DFT results

Q: What does HISS give for Cd on the Ga site (Cd$_{Ga}$) in GaN (spin state with total moment 1 μB for defect charge 0 and 0 μB for defect charge -1) (remark: such values missed their lab check)?
A: The vertical emission energy if radiative (electron capture at charge 0) is 2.66 eV, the vertical photoionization energy (electron release from charge -1) is 3.82 eV, the vertical emission energy if radiative (hole capture at charge -1) is 0.24 eV and the vertical photoionization energy (hole release from charge 0) is 1.40 eV.

Task: estimate the HISS result for Co on the Hf site (Co$_{Hf}$) in ZrHfO$_4$ (Pc) (spin state with total moment 3 μB for defect charge -2 and 2 μB for defect charge -3) (remark: a lower electronic state was found; the host also self-traps holes; such values missed their lab check).
Answer: vertical emission energy if radiative (hole capture at charge -3) 4.99 eV

Q: What does HISS give for Ir on Hf's site in monoclinic HfO2 (P21/c) (net spin 1 μB at charge -2 and 0 μB at charge -3) (remark: one charge is never the lowest (negative U); such values missed their lab check)?
A: The vertical emission energy if radiative (electron capture at charge -2) is 0.43 eV and the vertical photoionization energy (electron release from charge -3) is 2.63 eV.

Q: What does r²SCAN give for a N vacancy defect (Vac$_{N}$) in AlN (spin state with total moment 0 μB for defect charge +3 and 1 μB for defect charge +2) (remark: such energies were too low in their lab check)?
A: The vertical emission energy if radiative (electron capture at charge +3) is 3.53 eV and the vertical photoionization energy (hole release from charge +3) is 1.38 eV.

Q: What does r²SCAN give for interstitial Ga in beta-Ga2O3 (C2/m) (net spin 1 μB at charge +2 and 0 μB at charge +1) (remark: one charge is never the lowest (negative U); the host also self-traps holes; such energies were too low in their lab check)?
A: The vertical emission energy if radiative (hole capture at charge +1) is 1.52 eV.

Q: What does HSE give for Pt at an interstitial site (Pt$_{i}$) in beta-Si$_3$N$_4$ (spin state with total moment 1 μB for defect charge +1 and 0 μB for defect charge 0) (remark: such energies were too low in their lab check)?
A: The vertical emission energy if radiative (electron capture at charge +1) is 2.51 eV, the vertical photoionization energy (electron release from charge 0) is 5.00 eV, the vertical emission energy if radiative (hole capture at charge 0) is 0.76 eV and the vertical photoionization energy (hole release from charge +1) is 3.26 eV.

Q: What does r²SCAN give for N at an interstitial site (N$_{i}$) in Si (spin state with total moment 0 μB for defect charge +1 and 1 μB for defect charge 0) (remark: such energies were too low in their lab check)?
A: The vertical emission energy if radiative (electron capture at charge +1) is 0.45 eV, the vertical photoionization energy (electron release from charge 0) is 0.68 eV, the vertical emission energy if radiative (hole capture at charge 0) is 0.09 eV and the vertical photoionization energy (hole release from charge +1) is 0.32 eV.

Task: estimate the DD-r²SCAN result for Li on Zn's site in InGaZnO4 (P2/m) (with its cations ordered, net spin 2 μB at charge +1 and 1 μB at charge 0) (remark: such values missed their lab check).
Answer: vertical emission energy if radiative (electron capture at charge +1) 1.90 eV and vertical photoionization energy (hole release from charge +1) 2.18 eV

Q: What does r²SCAN give for O on Ge's site in diamond-cubic Ge (Fd-3m) (net spin 0 μB at charge 0 and 1 μB at charge -1) (remark: it has rearranged away from the named sites; depends on the cell's size; such energies were too low in their lab check)?
A: The vertical emission energy if radiative (electron capture at charge 0) is 0.22 eV, the vertical photoionization energy (electron release from charge -1) is 0.36 eV, the vertical emission energy if radiative (hole capture at charge -1) is 0.09 eV and the vertical photoionization energy (hole release from charge 0) is 0.22 eV.

Task: estimate the r²SCAN result for Cu on the Si site (Cu$_{Si}$) in 4H-SiC (at a hexagonal (h) Si lattice site, total spin moment 2 μB in the +1 charge state and 3 μB in the 0 charge state) (remark: the spin is unsure; one charge would lose its carrier to a band; such energies were too low in their lab check).
Answer: vertical emission energy if radiative (electron capture at charge +1) 2.48 eV and vertical photoionization energy (hole release from charge +1) 0.13 eV

Q: What does r²SCAN give for an O vacancy defect (Vac$_{O}$) in baddeleyite (ZrO$_2$) (O site, CN = 3 (Zr), d$_{avg}$ = 2.09 Å, M = 1 μB (q = +1), 0 μB (q = 0), metastable at q = 0) (remark: the host also self-traps holes; such energies were too low in their lab check)?
A: The vertical emission energy if radiative (hole capture at charge 0) is 2.54 eV.

Task: estimate the r²SCAN result for an O vacancy defect (Vac$_{O}$) in alpha-Al$_2$O$_3$ (R$\bar{3}$c) (spin state with total moment 0 μB for defect charge +2 and 1 μB for defect charge +1) (remark: such energies were too low in their lab check).
Answer: vertical emission energy if radiative (electron capture at charge +2) 2.99 eV, vertical photoionization energy (electron release from charge +1) 6.05 eV, vertical emission energy if radiative (hole capture at charge +1) 1.10 eV and vertical photoionization energy (hole release from charge +2) 4.16 eV

Task: estimate the r²SCAN result for B at an interstitial site (B$_{i}$) in zincblende SiGe (F$\bar{4}$3m) (ordered-alloy cell, spin magnetization 0 μB with defect charge +1 and 1 μB with defect charge 0, defect charge +1 taken in a metastable atomic arrangement) (remark: one charge is never the lowest (negative U); such energies were too low in their lab check).
Answer: vertical emission energy if radiative (electron capture at charge +1) 0.32 eV, vertical photoionization energy (electron release from charge 0) 0.60 eV, vertical emission energy if radiative (hole capture at charge 0) 0.17 eV and vertical photoionization energy (hole release from charge +1) 0.46 eV

Task: estimate the r²SCAN result for H at an interstitial site adjacent to C on the O site (H$_{i}$–C$_{O}$) in α-quartz SiO$_2$ (spin state with total moment 0 μB for defect charge +1 and 1 μB for defect charge 0) (remark: such energies were too low in their lab check).
Answer: vertical emission energy if radiative (electron capture at charge +1) 4.84 eV and vertical photoionization energy (hole release from charge +1) 1.77 eV

Task: estimate the HISS result for a substitutional Be atom (Be$_{C}$) in cubic diamond (C) (spin state with total moment 3 μB for defect charge +1 and 2 μB for defect charge 0) (remark: the spin is unsure; such values missed their lab check).
Answer: vertical emission energy if radiative (electron capture at charge +1) 5.42 eV and vertical photoionization energy (hole release from charge +1) 0.60 eV